Relaxed structures from a DFT study of these cases:
- the Mn-F pair (Mn on Co's site and F off-centre on a vacant Co site) in Co (Fm-3m); 108-site supercell
- Mn on Co's site in Co (Fm-3m); 108-site supercell
- F off-centre on a vacant Co site in Co (Fm-3m); 108-site supercell

They can include metastable forms, forms that only their symmetry keeps from distorting, and reference structures, such as a clean host or a free molecule. Many lattices were held, and may come from another functional. Learned potentials proposed many of the starting structures, and made any amorphous part.

A supercell with Mn in place of Co and F in place of Co (106 Co, 1 F and 1 Mn atoms, net moment 192.6 μB), relaxed in r2SCAN:
108
Lattice="0 -10.5386 0 -10.5386 0 0 0 0 -10.5386" pbc="T T T"
Co -5.271 -8.785 -10.532
Co -5.271 -1.754 -10.534
Co -5.314 -10.536 -8.782
Co -7.046 -8.782 -8.782
Mn -0.067 -8.847 -8.782
Co -3.474 -8.708 -8.782
Co -8.772 -7.013 -8.782
Co -5.277 -7.026 -8.782
Co -1.774 -6.996 -8.782
Co -10.534 -5.281 -8.782
Co -7.032 -5.273 -8.782
Co -3.516 -5.266 -8.782
Co -8.792 -3.511 -8.782
Co -5.276 -3.517 -8.782
Co -1.735 -3.507 -8.782
Co -7.032 -1.759 -8.782
Co -3.5 -1.825 -8.782
Co -10.536 -1.741 -8.782
Co -8.778 -0.036 -8.782
F -2.468 -0.003 -8.782
Co -8.768 -8.784 -7.006
Co -5.271 -8.785 -7.032
Co -10.534 -7.001 -7
Co -7.028 -7.026 -7.023
Co -3.524 -7.011 -7.013
Co -8.776 -5.269 -7.021
Co -5.278 -5.266 -7.025
Co -1.758 -5.266 -7.021
Co -10.528 -3.521 -7.022
Co -7.025 -3.512 -7.026
Co -3.522 -3.518 -7.021
Co -8.776 -1.766 -7.017
Co -5.271 -1.754 -7.03
Co -1.741 -1.798 -6.981
Co -10.526 -0.042 -6.966
Co -7.032 -0.004 -7.023
Co -3.499 0.001 -6.951
Co -1.778 -8.728 -6.928
Co -10.526 -8.776 -5.271
Co -7.029 -8.782 -5.274
Co -8.775 -7.02 -5.268
Co -5.278 -7.024 -5.267
Co -1.76 -7.009 -5.252
Co -10.535 -5.268 -5.267
Co -7.025 -5.268 -5.269
Co -3.521 -5.265 -5.265
Co -8.775 -3.518 -5.264
Co -5.273 -3.511 -5.27
Co -1.758 -3.515 -5.265
Co -7.025 -1.759 -5.272
Co -3.521 -1.762 -5.263
Co -8.775 -0.006 -5.264
Co -5.277 -0.001 -5.263
Co -1.743 -0.005 -5.266
Co -3.53 -8.775 -5.25
Co -10.527 -1.773 -5.25
Co -8.78 -8.779 -3.513
Co -5.282 -8.78 -3.513
Co -1.752 -8.783 -3.513
Co -10.532 -7.024 -3.513
Co -7.025 -7.024 -3.513
Co -3.525 -7.019 -3.513
Co -8.777 -5.267 -3.513
Co -5.276 -5.266 -3.513
Co -1.758 -5.261 -3.513
Co -10.535 -3.52 -3.513
Co -7.023 -3.513 -3.513
Co -3.52 -3.513 -3.513
Co -8.774 -1.764 -3.513
Co -5.275 -1.758 -3.513
Co -1.758 -1.761 -3.513
Co -10.531 0.001 -3.513
Co -7.024 -0.002 -3.513
Co -3.52 -0.003 -3.513
Co -10.526 -8.776 -1.755
Co -7.029 -8.782 -1.751
Co -3.53 -8.775 -1.776
Co -8.775 -7.02 -1.758
Co -5.278 -7.024 -1.759
Co -1.76 -7.009 -1.773
Co -10.535 -5.268 -1.758
Co -7.025 -5.268 -1.757
Co -3.521 -5.265 -1.76
Co -8.775 -3.518 -1.762
Co -5.273 -3.511 -1.756
Co -1.758 -3.515 -1.761
Co -10.527 -1.773 -1.776
Co -7.025 -1.759 -1.753
Co -3.521 -1.762 -1.763
Co -8.775 -0.006 -1.762
Co -5.277 -0.001 -1.763
Co -1.743 -0.005 -1.76
Co -1.778 -8.728 -0.098
Co -10.526 -0.042 -0.06
Co -3.499 0.001 -0.075
Co -8.768 -8.784 -0.02
Co -10.534 -7.001 -0.026
Co -7.028 -7.026 -0.003
Co -3.524 -7.011 -0.013
Co -8.776 -5.269 -0.005
Co -5.278 -5.266 -0.001
Co -1.758 -5.266 -0.005
Co -10.528 -3.521 -0.003
Co -7.025 -3.512 0.001
Co -3.522 -3.518 -0.004
Co -8.776 -1.766 -0.008
Co -1.741 -1.798 -0.045
Co -7.032 -0.004 -0.002

A supercell with Mn in place of Co and F in place of Co (106 Co, 1 F and 1 Mn atoms, net moment 192.5 μB), relaxed in r2SCAN:
108
Lattice="0 -10.5386 0 -10.5386 0 0 0 0 -10.5386" pbc="T T T"
Mn -10.529 -8.792 -8.809
Co -3.5 -8.787 -8.785
Co -6.997 -8.747 -8.795
Co -8.739 -6.996 -8.798
Co -5.266 -7.028 -8.782
Co -1.78 -7.002 -8.782
Co -10.533 -5.282 -8.785
Co -7.024 -5.264 -8.783
Co -3.513 -5.269 -8.782
Co -8.782 -3.492 -8.787
Co -5.278 -3.504 -8.782
Co -1.754 -3.516 -8.782
Co -7.027 -1.755 -8.78
Co -3.519 -1.758 -8.783
Co -0.035 -1.785 -8.795
Co -5.29 0 -8.787
Co -1.786 -0.043 -8.798
F -9.116 -10.204 -8.356
Co -5.263 -8.775 -7.022
Co -1.779 -8.791 -7.003
Co -10.529 -7.003 -7.003
Co -7.019 -7.011 -7.015
Co -3.514 -7.022 -7.021
Co -8.777 -5.264 -7.025
Co -5.265 -5.264 -7.025
Co -1.76 -5.268 -7.021
Co -7.016 -3.516 -7.022
Co -3.518 -3.517 -7.025
Co -0.007 -3.52 -7.022
Co -8.773 -1.801 -6.998
Co -5.266 -1.766 -7.022
Co -1.771 -1.763 -7.015
Co -6.981 -0.009 -6.998
Co -3.518 -0.005 -7.025
Co -8.694 -8.729 -6.949
Co -0.053 -0.088 -6.949
Co -10.533 -8.787 -5.284
Co -7.015 -8.776 -5.252
Co -3.515 -8.781 -5.267
Co -8.777 -7.006 -5.25
Co -5.264 -7.02 -5.264
Co -1.758 -7.024 -5.272
Co -7.019 -5.262 -5.266
Co -3.514 -5.268 -5.269
Co -0.001 -5.267 -5.267
Co -8.78 -3.512 -5.267
Co -5.268 -3.514 -5.266
Co -1.762 -3.518 -5.264
Co -7.018 -1.765 -5.264
Co -3.52 -1.763 -5.266
Co -0.007 -1.767 -5.252
Co -8.766 -0.016 -5.26
Co -5.27 -0.002 -5.267
Co -1.776 -0.005 -5.25
Co -8.783 -8.784 -3.512
Co -5.263 -8.782 -3.512
Co -1.754 -8.779 -3.517
Co -7.016 -7.02 -3.51
Co -3.514 -7.022 -3.515
Co -0.003 -7.028 -3.517
Co -8.776 -5.26 -3.51
Co -5.268 -5.265 -3.512
Co -1.76 -5.268 -3.515
Co -7.024 -3.51 -3.509
Co -3.517 -3.514 -3.512
Co -0.001 -3.519 -3.512
Co -8.779 -1.761 -3.509
Co -5.272 -1.758 -3.509
Co -1.763 -1.767 -3.51
Co -10.537 0.001 -3.512
Co -7.022 -0.003 -3.509
Co -3.522 -0.006 -3.51
Co -7.01 -8.777 -1.772
Co -3.514 -8.781 -1.762
Co -8.776 -7.014 -1.768
Co -5.262 -7.02 -1.763
Co -1.764 -7.018 -1.761
Co -7.02 -5.261 -1.757
Co -3.515 -5.267 -1.757
Co -0.001 -5.268 -1.762
Co -8.78 -3.505 -1.751
Co -5.271 -3.511 -1.755
Co -1.762 -3.52 -1.763
Co -7.024 -1.758 -1.754
Co -3.521 -1.762 -1.757
Co -0.006 -1.772 -1.772
Co -5.277 -0.002 -1.751
Co -1.768 -0.006 -1.768
Co -0.007 -8.775 -1.749
Co -8.777 -0.005 -1.742
Co -8.739 -8.746 -0.083
Co -0.036 -0.043 -0.083
Co -7.029 -10.534 -0.002
Co -5.263 -8.777 -0.007
Co -1.789 -8.782 -0.034
Co -7.011 -7.011 -0.016
Co -3.516 -7.02 -0.005
Co -0.001 -6.993 -0.034
Co -8.775 -5.263 -0.007
Co -5.268 -5.262 0
Co -1.762 -5.266 -0.005
Co -7.022 -3.509 -0.001
Co -3.52 -3.515 0
Co -0.005 -3.519 -0.007
Co -8.787 -1.753 -0.002
Co -5.273 -1.76 -0.001
Co -1.771 -1.771 -0.016
Co -3.519 -0.007 -0.007

A supercell with Mn in place of Co and F in place of Co (106 Co, 1 F and 1 Mn atoms, net moment 192.6 μB), relaxed in r2SCAN:
108
Lattice="0 -10.5386 0 -10.5386 0 0 0 0 -10.5386" pbc="T T T"
Co -5.269 -8.78 -10.537
Co -5.269 -10.531 -8.782
Co -7.046 -8.788 -8.782
Co -3.493 -8.788 -8.782
Mn 0 -8.786 -8.782
Co -8.747 -7 -8.782
Co -5.269 -7.033 -8.782
Co -1.791 -7 -8.782
Co -7.013 -5.276 -8.782
Co -3.526 -5.276 -8.782
Co 0 -5.337 -8.782
Co -8.709 -3.503 -8.782
Co -5.269 -3.513 -8.782
Co -1.83 -3.503 -8.782
F 0 -2.494 -8.782
Co -7.028 -1.742 -8.782
Co -3.511 -1.742 -8.782
Co -8.76 -0.035 -8.782
Co -1.778 -0.035 -8.782
Co -7.017 -10.533 -7.016
Co -3.522 -10.533 -7.016
Co -8.753 -8.782 -6.997
Co -5.269 -8.78 -7.028
Co -1.785 -8.782 -6.997
Co -7.024 -7.024 -7.019
Co -3.514 -7.024 -7.019
Co 0 -7 -6.991
Co -8.778 -5.27 -7.022
Co -5.269 -5.272 -7.02
Co -1.761 -5.27 -7.022
Co -7.014 -3.519 -7.018
Co -3.525 -3.519 -7.018
Co 0 -3.503 -6.952
Co -5.269 -1.757 -7.026
Co -8.735 -1.745 -6.979
Co -1.804 -1.745 -6.979
Co 0 -0.035 -7.004
Co -8.773 -10.533 -5.26
Co -5.269 -10.537 -5.266
Co -1.766 -10.533 -5.26
Co -7.021 -8.78 -5.265
Co -3.518 -8.78 -5.265
Co 0 -8.788 -5.289
Co -8.775 -7.024 -5.268
Co -5.269 -7.026 -5.264
Co -1.763 -7.024 -5.268
Co -7.023 -5.271 -5.266
Co -3.516 -5.271 -5.266
Co 0 -5.276 -5.256
Co -8.775 -3.519 -5.257
Co -5.269 -3.514 -5.265
Co -1.764 -3.519 -5.257
Co -7.021 -1.755 -5.265
Co -3.517 -1.755 -5.265
Co 0 -1.742 -5.272
Co -7.022 -10.537 -3.513
Co -3.516 -10.537 -3.513
Co 0 -10.531 -3.513
Co -8.784 -8.78 -3.513
Co -5.269 -8.783 -3.513
Co -1.755 -8.78 -3.513
Co -7.02 -7.026 -3.513
Co -3.518 -7.026 -3.513
Co 0 -7.033 -3.513
Co -8.776 -5.272 -3.513
Co -5.269 -5.271 -3.513
Co -1.762 -5.272 -3.513
Co -7.021 -3.514 -3.513
Co -3.518 -3.514 -3.513
Co 0 -3.513 -3.513
Co -8.783 -1.757 -3.513
Co -5.269 -1.752 -3.513
Co -1.756 -1.757 -3.513
Co -8.773 -10.533 -1.766
Co -5.269 -10.537 -1.76
Co -1.766 -10.533 -1.766
Co -7.021 -8.78 -1.761
Co -3.518 -8.78 -1.761
Co -8.775 -7.024 -1.758
Co -5.269 -7.026 -1.762
Co -1.763 -7.024 -1.758
Co -7.023 -5.271 -1.759
Co -3.516 -5.271 -1.759
Co 0 -5.276 -1.769
Co -8.775 -3.519 -1.769
Co -5.269 -3.514 -1.761
Co -1.764 -3.519 -1.769
Co -7.021 -1.755 -1.761
Co -3.517 -1.755 -1.761
Co 0 -1.742 -1.754
Co 0 -8.788 -1.737
Co 0 -3.503 -0.074
Co -7.017 -10.533 -0.009
Co -3.522 -10.533 -0.009
Co -8.753 -8.782 -0.029
Co -1.785 -8.782 -0.029
Co -7.024 -7.024 -0.007
Co -3.514 -7.024 -0.007
Co 0 -7 -0.035
Co -8.778 -5.27 -0.004
Co -5.269 -5.272 -0.006
Co -1.761 -5.27 -0.004
Co -7.014 -3.519 -0.007
Co -3.525 -3.519 -0.007
Co -5.269 -1.757 0.001
Co -8.735 -1.745 -0.047
Co -1.804 -1.745 -0.047
Co 0 -0.035 -0.022

A supercell with Mn in place of Co and F in place of Co (106 Co, 1 F and 1 Mn atoms, net moment 192.6 μB), relaxed in r2SCAN:
108
Lattice="0 -10.5386 0 -10.5386 0 0 0 0 -10.5386" pbc="T T T"
Co -5.262 -8.772 -10.537
Co -0.003 -3.514 -10.535
Co -5.262 -10.531 -8.777
Mn -10.533 -8.783 -8.788
Co -7.044 -8.781 -8.787
Co -3.499 -8.778 -8.78
Co -8.752 -6.991 -8.784
Co -5.27 -7.027 -8.784
Co -1.784 -6.996 -8.781
Co -7.02 -5.266 -8.782
Co -3.515 -5.27 -8.781
Co -0.003 -5.286 -8.779
Co -8.786 -3.514 -8.779
Co -5.263 -3.523 -8.778
Co -1.76 -3.524 -8.776
Co -3.517 -1.763 -8.784
Co -1.795 -0.027 -8.777
Co -6.98 -1.775 -8.741
Co -0.041 -1.759 -8.741
Co -8.76 -0.04 -8.728
Co -7.019 -10.537 -7.015
Co -8.752 -8.774 -6.99
Co -5.269 -8.779 -7.028
Co -1.787 -8.782 -6.995
Co -7.021 -7.018 -7.026
Co -3.517 -7.021 -7.019
Co -0.001 -6.996 -6.998
Co -8.777 -5.264 -7.03
Co -5.268 -5.269 -7.024
Co -1.764 -5.271 -7.018
Co -7.018 -3.523 -7.021
Co -3.517 -3.517 -7.023
Co -0.006 -3.524 -7.023
Co -8.778 -1.776 -7.027
Co -5.268 -1.763 -7.022
Co -1.765 -1.762 -7.017
Co -3.517 -0.003 -7.016
Co -0.005 -0.027 -6.987
Co -5.268 -10.536 -5.265
Co -7.018 -8.774 -5.265
Co -3.518 -8.777 -5.264
Co -0.002 -8.778 -5.284
Co -8.776 -7.017 -5.269
Co -5.27 -7.02 -5.265
Co -1.763 -7.021 -5.265
Co -7.025 -5.269 -5.27
Co -3.516 -5.268 -5.266
Co -0.001 -5.27 -5.268
Co -8.781 -3.519 -5.269
Co -5.27 -3.516 -5.267
Co -1.759 -3.517 -5.265
Co -10.537 -1.763 -5.265
Co -7.026 -1.761 -5.268
Co -3.517 -1.763 -5.265
Co -8.775 -0.005 -5.266
Co -1.766 -0.003 -5.265
Co -7.016 -10.531 -3.52
Co -3.517 -10.536 -3.514
Co -0.005 -10.531 -3.52
Co -8.783 -8.772 -3.521
Co -5.27 -8.773 -3.512
Co -1.754 -8.779 -3.513
Co -10.537 -7.027 -3.512
Co -7.023 -7.016 -3.51
Co -3.518 -7.02 -3.512
Co -8.781 -5.259 -3.508
Co -5.27 -5.267 -3.512
Co -1.758 -5.269 -3.514
Co -7.022 -3.521 -3.518
Co -3.515 -3.516 -3.512
Co -0.004 -3.523 -3.52
Co -8.78 -1.778 -3.508
Co -5.269 -1.758 -3.513
Co -1.76 -1.763 -3.514
Co -5.262 -10.531 -1.766
Co -1.768 -10.537 -1.763
Co -7.023 -8.775 -1.759
Co -3.517 -8.774 -1.764
Co -8.777 -7.011 -1.76
Co -5.273 -7.016 -1.759
Co -1.756 -7.018 -1.761
Co -7.025 -5.263 -1.757
Co -3.512 -5.269 -1.757
Co 0 -5.266 -1.762
Co -8.783 -3.511 -1.761
Co -5.264 -3.521 -1.76
Co -1.761 -3.523 -1.764
Co -6.986 -1.771 -1.796
Co -3.514 -1.761 -1.756
Co -0.041 -1.775 -1.803
Co -8.778 -0.006 -1.834
Co -10.534 -8.781 -1.738
Co -1.792 -8.774 -0.03
Co -8.747 -8.738 -0.035
Co -10.537 -6.991 -0.03
Co -7.022 -7.011 -0.005
Co -3.514 -7.017 -0.006
Co -5.274 -5.259 -0.001
Co -1.753 -5.264 -0.005
Co -8.779 -5.245 -0.004
Co -7.021 -3.511 0.001
Co -3.514 -3.519 -0.001
Co -5.274 -1.778 -0.002
Co -1.756 -1.776 -0.004
F -8.772 -1.065 -0.01
Co -6.948 -0.006 -0.004
Co -3.516 -0.005 -0.007
Co -0.054 -0.04 -0.022

A supercell with Mn in place of Co and F in place of Co (106 Co, 1 F and 1 Mn atoms, net moment 192.5 μB), relaxed in r2SCAN:
108
Lattice="0 -10.5386 0 -10.5386 0 0 0 0 -10.5386" pbc="T T T"
Co -5.268 -8.784 -10.535
Co -7.014 -3.521 -10.534
Co -0.006 -3.518 -10.531
Co -8.782 -1.808 -10.515
Co -5.266 -1.759 -10.535
Co -6.982 -0.031 -10.511
Co -5.261 -10.534 -8.77
Mn -10.531 -8.781 -8.776
Co -7.049 -8.785 -8.781
Co -3.499 -8.78 -8.781
Co -8.751 -6.983 -8.768
Co -5.272 -7.031 -8.784
Co -1.785 -6.996 -8.782
Co -7.019 -5.265 -8.781
Co -3.517 -5.268 -8.783
Co -0.002 -5.282 -8.78
Co -8.783 -3.514 -8.781
Co -5.265 -3.514 -8.78
Co -1.756 -3.515 -8.781
Co -7.015 -1.761 -8.778
Co -3.513 -1.761 -8.782
Co -0.005 -1.745 -8.778
Co -8.757 -0.044 -8.78
Co -1.785 -0.027 -8.784
Co -8.754 -8.786 -6.993
Co -5.27 -8.781 -7.028
Co -1.787 -8.781 -6.996
Co -7.021 -7.022 -7.019
Co -3.517 -7.019 -7.022
Co -0.002 -6.994 -6.993
Co -8.778 -5.264 -7.016
Co -5.268 -5.267 -7.025
Co -1.762 -5.265 -7.021
Co -7.02 -3.514 -7.023
Co -3.516 -3.514 -7.024
Co 0 -3.511 -7.027
Co -8.777 -1.759 -7.018
Co -5.268 -1.762 -7.022
Co -1.761 -1.76 -7.019
Co -7.026 -0.006 -7.018
Co -3.513 -0.007 -7.018
Co 0 -0.031 -6.994
Co -7.017 -8.777 -5.271
Co -3.517 -8.781 -5.267
Co -0.009 -8.778 -5.29
Co -8.777 -7.022 -5.267
Co -5.266 -7.022 -5.265
Co -1.766 -7.018 -5.269
Co -7.023 -5.268 -5.267
Co -3.514 -5.267 -5.266
Co -0.001 -5.263 -5.266
Co -8.78 -3.507 -5.26
Co -5.267 -3.516 -5.269
Co -1.758 -3.512 -5.265
Co -7.021 -1.765 -5.272
Co -3.512 -1.76 -5.266
Co -0.003 -1.762 -5.267
Co -5.271 -0.002 -5.265
Co -1.757 -0.005 -5.261
Co -8.781 -0.007 -5.248
Co -8.793 -8.759 -3.55
Co -0.003 -10.534 -3.517
Co -5.269 -8.78 -3.512
Co -1.761 -8.778 -3.521
Co -7.018 -7.022 -3.514
Co -3.517 -7.024 -3.512
Co -0.009 -7.022 -3.523
Co -8.781 -5.264 -3.513
Co -5.269 -5.268 -3.512
Co -1.756 -5.264 -3.512
Co -7.021 -3.518 -3.519
Co -3.511 -3.512 -3.512
Co -0.001 -3.513 -3.516
Co -8.78 -1.764 -3.518
Co -5.265 -1.765 -3.52
Co -1.758 -1.762 -3.515
Co -7.002 -0.009 -3.548
Co -3.516 -0.003 -3.513
Co -6.996 -8.751 -1.783
Co -3.517 -8.788 -1.759
Co -0.04 -8.752 -1.755
Co -8.787 -7.023 -1.776
Co -5.268 -7.023 -1.757
Co -1.762 -7.02 -1.759
Co -10.536 -5.264 -1.76
Co -7.027 -5.267 -1.76
Co -3.514 -5.266 -1.759
Co -8.783 -3.494 -1.766
Co -5.27 -3.511 -1.757
Co -1.751 -3.508 -1.76
Co -7 -1.796 -1.766
Co -3.514 -1.756 -1.759
Co -0.006 -1.771 -1.761
Co -5.277 -0.011 -1.774
Co -1.744 -0.007 -1.765
F -8.504 -10.278 -1.4
Co -1.789 -8.779 -0.025
Co -8.784 -8.743 -0.009
Co -10.537 -6.991 -0.027
Co -7.027 -7.018 -0.002
Co -3.517 -7.022 -0.004
Co -8.777 -5.266 -0.008
Co -5.269 -5.268 -0.001
Co -1.762 -5.266 -0.004
Co -3.514 -3.512 -0.002
Co -1.763 -1.762 -0.001
Co -3.516 -0.006 -0.007
Co -0.02 -0.029 -0.023

A supercell with Mn in place of Co and F in place of Co (106 Co, 1 F and 1 Mn atoms, net moment 192.5 μB), relaxed in r2SCAN:
108
Lattice="0 -10.5386 0 -10.5386 0 0 0 0 -10.5386" pbc="T T T"
Co -5.27 -8.782 -10.534
Co -1.768 -5.271 -10.537
Co -10.528 -3.55 -10.509
Co -7.016 -3.522 -10.537
Co -3.521 -3.511 -10.535
Co -8.734 -1.774 -10.521
Co -1.795 -1.787 -10.501
Co -5.27 -10.534 -8.782
Co -7.041 -8.781 -8.781
Co -3.495 -8.785 -8.785
Mn -0.009 -8.767 -8.767
Co -8.751 -6.996 -8.782
Co -5.268 -7.03 -8.782
Co -1.791 -6.993 -8.782
Co -7.019 -5.27 -8.78
Co -3.52 -5.265 -8.78
Co 0 -5.285 -8.783
Co -8.776 -3.522 -8.776
Co -5.273 -3.513 -8.781
Co -1.76 -3.512 -8.777
Co -10.523 -1.755 -8.786
Co -7.025 -1.758 -8.782
Co -3.528 -1.756 -8.772
Co -8.762 -0.023 -8.783
Co -1.779 -0.032 -8.782
Co -8.751 -8.782 -6.996
Co -5.268 -8.782 -7.03
Co -1.791 -8.782 -6.993
Co -7.021 -7.02 -7.02
Co -3.518 -7.021 -7.021
Co 0.001 -6.994 -6.994
Co -8.777 -5.267 -7.018
Co -5.27 -5.265 -7.023
Co -1.762 -5.268 -7.02
Co -10.537 -3.512 -7.026
Co -7.023 -3.514 -7.021
Co -3.519 -3.513 -7.022
Co -8.778 -1.759 -7.019
Co -5.273 -1.761 -7.021
Co -1.758 -1.759 -7.018
Co -7.024 -0.004 -7.021
Co -3.516 -0.004 -7.021
Co 0.001 -0.033 -6.992
Co -1.768 -10.537 -5.271
Co -7.019 -8.78 -5.27
Co -3.52 -8.78 -5.265
Co 0 -8.783 -5.285
Co -8.777 -7.018 -5.267
Co -5.27 -7.023 -5.265
Co -1.762 -7.02 -5.268
Co -7.024 -5.267 -5.267
Co -3.516 -5.27 -5.27
Co 0 -5.259 -5.259
Co -8.778 -3.515 -5.266
Co -5.271 -3.513 -5.266
Co -1.761 -3.518 -5.271
Co -7.029 -1.759 -5.261
Co -3.513 -1.757 -5.266
Co -8.769 0 -5.271
Co -5.27 -0.001 -5.266
Co -10.534 -1.76 -5.248
Co -1.781 -1.767 -3.554
Co -10.528 -10.509 -3.55
Co -7.016 -10.537 -3.522
Co -3.521 -10.535 -3.511
Co -8.776 -8.776 -3.522
Co -5.273 -8.781 -3.513
Co -1.76 -8.777 -3.512
Co -10.537 -7.026 -3.512
Co -7.023 -7.021 -3.514
Co -3.519 -7.022 -3.513
Co -8.778 -5.266 -3.515
Co -5.271 -5.266 -3.513
Co -1.761 -5.271 -3.518
Co -7.024 -3.515 -3.515
Co -3.517 -3.519 -3.519
Co 0 -3.518 -3.518
Co -8.778 -1.759 -3.517
Co -5.27 -1.759 -3.512
Co -8.734 -10.521 -1.774
Co -1.795 -10.501 -1.787
Co -10.523 -8.786 -1.755
Co -7.025 -8.782 -1.758
Co -3.528 -8.772 -1.756
Co -8.778 -7.019 -1.759
Co -5.273 -7.021 -1.761
Co -1.758 -7.018 -1.759
Co -7.029 -5.261 -1.759
Co -3.513 -5.266 -1.757
Co -10.534 -5.248 -1.76
Co -1.781 -3.554 -1.767
Co -8.778 -3.517 -1.759
Co -5.27 -3.512 -1.759
Co -7.043 -1.763 -1.763
Co -3.512 -1.768 -1.768
Co -5.272 -0.006 -1.762
F -0.366 -1.478 -1.478
Co -8.762 -8.783 -0.023
Co -1.779 -8.782 -0.032
Co -7.024 -7.021 -0.004
Co -3.516 -7.021 -0.004
Co 0.001 -6.992 -0.033
Co -8.769 -5.271 0
Co -5.27 -5.266 -0.001
Co -5.272 -1.762 -0.006
Co -10.5 -0.02 -0.02
Co -7.018 0 0
Co -3.519 -0.006 -0.006
